DFT results

Experimentally, CaNi5 (P6/mmm) has a density of 6.5 g/cm³. When CaNi5 (P6/mmm) is calculated with DFT (r2SCAN), the density is 6.90 g/cm³, the energy above competing phases is 1 meV/atom, the cohesive energy is 4.30 eV/atom and the states at Fermi level is 0.87 per eV per atom.